Computed values

low quartz (SiO₂), C–Mg complex (C_{O}–Mg_{Si}) / DFT-HSE06 (remark: the host may rearrange around Mg_Si(0)) / binding energy (positive if they attract) (C_O(0) + Mg_Si(0) → C_O–Mg_Si(0)): 5.00 eV
Si, Ga–P complex (Ga_{Si}–P_{Si}) / DFT-r2SCAN / binding energy (positive if they attract) (Ga_Si(-1) + P_Si(+1) → Ga_Si–P_Si(0)): 0.73 eV
zinc-blende GaAs (F-43m), Sn on Ga's site next to a vacancy of As / DFT-r2SCAN (remark: Sn_Ga–v_As can rearrange into a lower defect; v_As can rearrange into a lower defect) / binding energy (positive if they attract) (Sn_Ga(+1) + v_As(+1) → Sn_Ga–v_As(+2)): 0.72 eV / binding energy (positive if they attract) (Sn_Ga(+1) + v_As(-1) → Sn_Ga–v_As(0)): 1.01 eV
zinc-blende SiGe (F4̄3m), As–O complex (As_{Si}–Oᵢ), long-range-ordered alloy / DFT-r2SCAN (remark: As_Si–O_i(+1) can rearrange into a lower defect) / binding energy (positive if they attract) (As_Si(+1) + O_i(0) → As_Si–O_i(+1)): 0.10 eV